DFT results

Formula & Case & Method & Remark & Result \\
\hline
SiCl$_2$N(CH$_3$)$_2$(ads) → SiClN(CH$_3$)$_2$(ads) + Cl(ads) on Si-terminated TaSi$_2$(10$\bar{1}$2) & - & RPBE//rev-vdW-DF2 & not checked against measurements & reaction energy E$_{rxn}$, non-interacting separate adsorbates -0.01 eV \\
reaction Rh(acac)2* → Rh(acac)* + acac* on Si-terminated MnP-type RhSi(011) (axes b < a < c) & acac: acetylacetonate & rev-vdW-DF2 & this method puts whole depositions too far uphill & reaction energy E$_{rxn}$, non-interacting separate adsorbates -0.90 eV \\
Mo (110), bare & reaction MoCl5 → MoCl4* + Cl* at a full inhibitor layer of diethyl disulfide (bound by Et2S2 → 2 C2H5S*; 2.6 per nm²), less one molecule per cell,, surface cell area 1.54 nm² & r2SCAN+rVV10 & not checked against measurements; the inhibitors move aside, over an unknown barrier & final-state energy with products adsorbed, relative to reactants at infinite separation -6.90 eV \\
amorphous Al$_2$O$_3$ with 7.2 OH/nm² & reaction Mo(CO)6 → Mo(CO)5* + CO at a full inhibitor layer of trichloro(propyl)silane (bound by Si(nPr)Cl3 + H* → SiC3H7Cl2* + HCl; 2.7 per nm²), less one molecule per cell,, surface cell area 1.11 nm² & ωB97M-V//r2SCAN+rVV10 & not checked against measurements; one patch of a glass that a learned potential made; the separated products may be too high; the slab has a lower form & E(separated products) − E(separated reactants) 0.20 eV \\
fluorine-terminated m-HfO$_2$($\bar{1}$11) with a F surface density of 18.3 nm⁻² & ligand transfer F* + BCl3 → Cl* + BFCl2, which hands Cl to a top Hf atom (originally bonded to 5 F and 3 O; already with 1 Cl in place of as many F), 1.31 nm² supercell & HSE06-D3(BJ)//r2SCAN+rVV10 & not checked against measurements; a surface atom is also pulled from its site; the starting surface has a lower form; the surface is metastable, as it has a lower form & energy of reaction between the separated reactants and the separated products 0.04 eV; energy of the adsorbed product state with respect to the separated reactants -0.57 eV; energy to desorb the gaseous product 0.61 eV \\
the reaction CCCC* → 2 C2* on Ir(111) & - & RPBE//rev-vdW-DF2 & not checked against measurements & reaction energy E$_{rxn}$, non-interacting separate adsorbates 0.09 eV \\
the reaction Al(CH3)F* → AlF* + CH3* on Rh(111) & - & r2SCAN+rVV10//rev-vdW-DF2 & this method puts whole depositions too far uphill; the slab's lower magnetic state isn't used & reaction energy E$_{rxn}$, non-interacting separate adsorbates -0.21 eV \\
reaction RuO(dmpd)* → RuO* + dmpd* on Ru(10-11) & dmpd: 2,4-dimethylpentadienyl & optB88-vdW//rev-vdW-DF2 & this method puts whole depositions too far uphill & reaction energy E$_{rxn}$, non-interacting separate adsorbates -0.13 eV \\
hydroxylated monoclinic ZrO2(-111), with 4.5 bridging OH per nm² & reaction [C4H9S]* + MoCl5 → Cl* + [C4H9S]MoCl4 at a full inhibitor layer of butanethiol (bound by BuSH + OH* → C4H9S* + H2O; 3.0 per nm²), less one molecule per cell,, 1.33 nm² cell & optB88-vdW//r2SCAN+rVV10 & not checked against measurements & E(separated products) − E(separated reactants) -0.17 eV \\
Re(0001) with 8.6 O per nm² on its terrace & etch step *ReO + *O → ReO2(g) (the Re is an adatom, and takes O from the terrace), 1.05 nm² cell & RPBE//r2SCAN+rVV10 & not checked against measurements; a structure isn't fully relaxed & E$_{rxn}$ to the adsorbed product state 0.42 eV \\
decomposition of surface-bound Al(N(CH$_3$)$_2$)(C5H5) into adsorbed Al(N(CH$_3$)$_2$) and cyclopentadienyl fragments on the (110) face of IrAl terminated by aluminum and iridium & - & RPBE//rev-vdW-DF2 & this method puts whole depositions too far uphill & reaction energy E$_{rxn}$, non-interacting separate adsorbates -0.21 eV \\
a-WO$_3$ surface (4.1 OH nm⁻²) representing the native oxide of tungsten & reaction Mo(C6H6)2 → C12H11Mo* + H* (by C-H scission), surface cell area 1.46 nm² & r2SCAN+rVV10 & not checked against measurements; a structure isn't fully relaxed; one patch of a glass that a learned potential made; the path was followed in a higher electronic state & final-state energy with products adsorbed, relative to reactants at infinite separation -0.35 eV \\